Calculated properties

r²SCAN run on half-Heusler FeTiTe(110) surface, treated as non-magnetic finished: ionization potential = 3.83 eV
r²SCAN run on SrAgCuSiTe₄(100) surface in I4̄, #82 finished: ionization potential = 4.84 eV
r²SCAN run on MgHfAs₂(201) surface in Pnnm, #58 finished: ionization potential = 4.53 eV
r²SCAN run on Zn2SiO4 in Pbca, (001) surface finished: ionization potential = 7.50 eV
r²SCAN run on Hf₂ZrN₄(001) surface in Cmcm, #63 finished: ionization potential = 5.45 eV
r2SCAN+U run on NiGeO₃(0001) surface in R3̄, #148 finished: ionization potential = 5.76 eV
r²SCAN run on KEr₂CuS₄(130) surface in Cmcm, #63 (remark: 4f levels left out) finished: ionization potential = 4.50 eV
r2SCAN+rVV10 run on LaPr₂AlN₄(010) surface in Ima2, #46 (remark: 4f levels left out) finished: ionization potential = 3.66 eV
r2SCAN+U+rVV10 run on Cs2Y2Ti3O10 in C2/c, (100) surface finished: ionization potential = 2.89 eV
r²SCAN run on RhVO₄(112) surface in Cmcm, #63 finished: ionization potential = 6.44 eV
r²SCAN run on SrPb₄Bi₅Cu₅O₁₀Se₅(001) surface in P4/n, #85 finished: ionization potential = 2.03 eV
r²SCAN run on antiperovskite Mg₃BiN(100) surface finished: ionization potential = 4.65 eV
r2SCAN+rVV10 run on WONH(112̄0) surface in P3m1, #156 finished: ionization potential = 4.30 eV
r2SCAN+U+rVV10 run on CuZr₂O₅(100) surface in P1̄, #2 finished: ionization potential = 5.66 eV
r²SCAN run on Al12O17 in P63mc, (10-10) surface finished: ionization potential = 4.48 eV
r²SCAN run on Na₈HfO₆(0001) surface in R3̄, #148 finished: ionization potential = 2.62 eV